Simulation summary

At the DFT-PBE level, rhombohedral K3Au3Sb2 (space group R-3m) (+0.75% uniaxial strain parallel to [0001]) (remark: without LO-TO splitting) shows an ω_max(Γ) of 179 1/cm.